First-principles data

Formula; Symmetry; System; Theory; Remark; V/N [A^3/atom]
BaTa4C6; P4/mmm; -; WC; -; 14.9
BaCa2Sn; Cmcm; (001) biaxial strain, ε = -0.8%; MACE-MPA-0 (machine-learned potential); doubtful: it relaxed to a cell whose proportions differ from the given one's by over 8%; 39.6